First-principles data

r2SCANh run on In2Ge2S7 [Fd-3m], at 8 GPa (remark: doubtful: the run may have ended in a false, metastable or unconverged electronic or spin state) finished: theoretical band gap = 0.2 eV
PET-OMat-S (machine-learned potential) run on CrInO2 [C2/m], (010) plane strained biaxially by +0.75% finished: energy relative to the unstrained cell = 1.441 meV/atom, mean in-plane stress, positive in tension = 2.185 GPa
PBEsol run on Ir5Ni [Pm], pressure: 4 GPa (remark: doubtful: a label or description may not fit the structure that was computed) finished: lattice constant a = 2.696 Å, lattice constant b = 4.329 Å, lattice constant c = 7.052 Å
SCAN+rVV10 run on ordered In0.875Ga0.125Se0.5S0.5 [P3m1], pressure: 0.5 GPa finished: mean electron mass = 0.18 electron masses
vdW-DF-cx run on Ag2CrPd9 [P4/mmm], moments aligned ferromagnetically finished: density of states within about 0.4 eV of the Fermi level = 1.166 states/eV per atom, spin polarisation near the Fermi level = 24.14 %, largest spin moment on one atom = 3.054 μB
r2SCAN+D3(BJ) run on AsS2 [P-3m1] finished: energy of formation = 0.0 eV per atom
SCAN+rVV10 run on As4Ga6InSb3 [R3m] (remark: doubtful: it includes the strain energy of another functional's geometry) finished: energy of formation = -0.2 eV per atom
HSE06 run on La8As2Sb2SeS3 [C2/m] finished: volume = 29 Å³ per atom
MACE-MPA-0 (machine-learned potential) run on AlAu6Pd [P4/mmm] finished: bulk modulus = 134 GPa
LDA run on B2CdO4 [I4/m], -2.4% [001] uniaxial strain finished: mean electron mass = 0.59 electron masses
PBEsol run on NbNiPt [Pma2] finished: lowest optical phonon at the zone centre (negative if imaginary) = -38.72 cm⁻¹
r2SCAN run on LuOSn [P4/nmm] finished: density of states within about 0.2 eV of the Fermi level = 0.184 states/eV per atom